Simulation summary

Compound  System  Theory  μ_tot [D]
gaseous Al(CH3)(OOH)Cl  -  ωB97X-D3(BJ)  1.27
gaseous RhH(GeH3)(acac)(CO)  acac: acetylacetonate  ωB97X-D3(BJ)  2.75